crystal	space group	case	functional	result
VB2	I41/amd	dilute Cu solute	r2SCAN	enthalpy of solution of Cu 1.18 eV; solution energy of Cu at the solubility limit 1.18 eV; lattice volume change per dissolved copper atom 1.2 Å^3; excess of the dissolution enthalpy at saturation over its element-referenced value 0.00 eV
V2GaC (vanadium gallium carbide)	P63/mmc	copper dissolved at low concentration	r2SCAN	enthalpy of solution of Cu 0.24 eV; solution energy of Cu at the solubility limit 0.24 eV; lattice volume change per dissolved copper atom -1.3 Å^3; excess of the dissolution enthalpy at saturation over its element-referenced value 0.00 eV
Ta2NbC3	Immm	dilute Cu solute	r2SCAN	enthalpy of solution of Cu 2.49 eV; solution energy of Cu at the solubility limit 2.49 eV; lattice volume change per dissolved copper atom -0.8 Å^3; excess of the dissolution enthalpy at saturation over its element-referenced value 0.00 eV
ScZrW2MoC5	Pm	copper dissolved at low concentration	LDA	enthalpy of solution of Cu 2.86 eV; solution energy of Cu at the solubility limit 2.86 eV; lattice volume change per dissolved copper atom 8.7 Å^3; excess of the dissolution enthalpy at saturation over its element-referenced value 0.00 eV
ScHf2NbC3N	R3m	copper dissolved at low concentration	r2SCAN	enthalpy of solution of Cu 2.86 eV; solution energy of Cu at the solubility limit 2.86 eV; lattice volume change per dissolved copper atom 8.9 Å^3; excess of the dissolution enthalpy at saturation over its element-referenced value 0.00 eV
Hf7V9Si8 (hafnium vanadium silicide)	P4mm	copper dissolved at low concentration	r2SCAN	enthalpy of solution of Cu 1.17 eV; solution energy of Cu at the solubility limit 1.17 eV; lattice volume change per dissolved copper atom -0.5 Å^3; excess of the dissolution enthalpy at saturation over its element-referenced value 0.00 eV
TiWC2 (titanium tungsten carbide)	R3m	copper dissolved at low concentration	r2SCAN	enthalpy of solution of Cu 3.73 eV; solution energy of Cu at the solubility limit 3.73 eV; lattice volume change per dissolved copper atom 0.0 Å^3; excess of the dissolution enthalpy at saturation over its element-referenced value 0.00 eV
HfTa2N2 (hafnium tantalum nitride)	R-3m	copper dissolved at low concentration	r2SCAN	enthalpy of solution of Cu 1.25 eV; solution energy of Cu at the solubility limit 1.25 eV; lattice volume change per dissolved copper atom -0.7 Å^3; excess of the dissolution enthalpy at saturation over its element-referenced value 0.00 eV
Ti2NbB4	Imm2	dilute Cu solute	r2SCAN	enthalpy of solution of Cu 1.88 eV; solution energy of Cu at the solubility limit 1.98 eV; lattice volume change per dissolved copper atom 8.6 Å^3; excess of the dissolution enthalpy at saturation over its element-referenced value 0.10 eV
MoC (molybdenum carbide)	I41md	copper dissolved at low concentration	r2SCAN	enthalpy of solution of Cu 4.06 eV; solution energy of Cu at the solubility limit 4.06 eV; lattice volume change per dissolved copper atom -1.3 Å^3; excess of the dissolution enthalpy at saturation over its element-referenced value 0.00 eV
W5Si3 (tungsten silicide)	P4/nmm	copper dissolved at low concentration	r2SCAN	enthalpy of solution of Cu 1.04 eV; solution energy of Cu at the solubility limit 1.04 eV; lattice volume change per dissolved copper atom -0.2 Å^3
Zr2NbC3	Immm	dilute Cu solute	r2SCAN	enthalpy of solution of Cu 2.67 eV; solution energy of Cu at the solubility limit 2.67 eV; lattice volume change per dissolved copper atom 9.0 Å^3; excess of the dissolution enthalpy at saturation over its element-referenced value 0.00 eV
Sc6Ti7N12	R-3	dilute Cu solute	r2SCAN	enthalpy of solution of Cu 3.13 eV; solution energy of Cu at the solubility limit 3.13 eV; lattice volume change per dissolved copper atom 2.0 Å^3; excess of the dissolution enthalpy at saturation over its element-referenced value 0.00 eV
Ta2V3Si (tantalum vanadium silicide)	P63/mmc	copper dissolved at low concentration	r2SCAN	enthalpy of solution of Cu 0.01 eV; solution energy of Cu at the solubility limit 0.05 eV; lattice volume change per dissolved copper atom -0.7 Å^3; excess of the dissolution enthalpy at saturation over its element-referenced value 0.04 eV
V5B6 (vanadium boride)	Cmmm	copper dissolved at low concentration	r2SCAN	enthalpy of solution of Cu 1.97 eV; solution energy of Cu at the solubility limit 1.97 eV; lattice volume change per dissolved copper atom 0.2 Å^3
MnFe3N4	P-43m	dilute Cu solute	r2SCAN	enthalpy of solution of Cu 1.52 eV; solution energy of Cu at the solubility limit 1.52 eV; lattice volume change per dissolved copper atom -2.4 Å^3; excess of the dissolution enthalpy at saturation over its element-referenced value 0.00 eV
WCoB (tungsten cobalt boride)	Pnma	copper dissolved at low concentration	r2SCAN	enthalpy of solution of Cu 1.04 eV; solution energy of Cu at the solubility limit 1.04 eV; lattice volume change per dissolved copper atom 1.4 Å^3; excess of the dissolution enthalpy at saturation over its element-referenced value 0.00 eV
Ti2VC3 (titanium vanadium carbide)	C2/m	copper dissolved at low concentration	r2SCAN	enthalpy of solution of Cu 2.91 eV; solution energy of Cu at the solubility limit 2.91 eV; lattice volume change per dissolved copper atom 9.3 Å^3; excess of the dissolution enthalpy at saturation over its element-referenced value 0.00 eV
WMo2C3 (tungsten molybdenum carbide)	P-6m2	copper dissolved at low concentration	r2SCAN	enthalpy of solution of Cu 3.96 eV; solution energy of Cu at the solubility limit 3.96 eV; lattice volume change per dissolved copper atom -1.1 Å^3; excess of the dissolution enthalpy at saturation over its element-referenced value 0.00 eV
ZrN (zirconium nitride)	P63/mmc	copper dissolved at low concentration	PBEsol	enthalpy of solution of Cu 2.02 eV; solution energy of Cu at the solubility limit 2.02 eV; lattice volume change per dissolved copper atom -1.9 Å^3; excess of the dissolution enthalpy at saturation over its element-referenced value 0.00 eV
Hf3WC4	Cmmm	dilute Cu solute	r2SCAN	enthalpy of solution of Cu 2.21 eV; solution energy of Cu at the solubility limit 2.21 eV; lattice volume change per dissolved copper atom 9.2 Å^3; excess of the dissolution enthalpy at saturation over its element-referenced value 0.00 eV
ZrNb3C4 (zirconium niobium carbide)	R-3m	copper dissolved at low concentration	r2SCAN	enthalpy of solution of Cu 2.29 eV; solution energy of Cu at the solubility limit 2.29 eV; lattice volume change per dissolved copper atom 8.9 Å^3; excess of the dissolution enthalpy at saturation over its element-referenced value 0.00 eV
HfNbC2 (hafnium niobium carbide)	P63/mmc	copper dissolved at low concentration	r2SCAN	enthalpy of solution of Cu 2.66 eV; solution energy of Cu at the solubility limit 2.66 eV; lattice volume change per dissolved copper atom 9.2 Å^3; excess of the dissolution enthalpy at saturation over its element-referenced value 0.00 eV
Sc3HfZrCN4	P63mc	copper dissolved at low concentration	r2SCAN	enthalpy of solution of Cu 2.03 eV; solution energy of Cu at the solubility limit 2.11 eV; lattice volume change per dissolved copper atom 8.1 Å^3; excess of the dissolution enthalpy at saturation over its element-referenced value 0.07 eV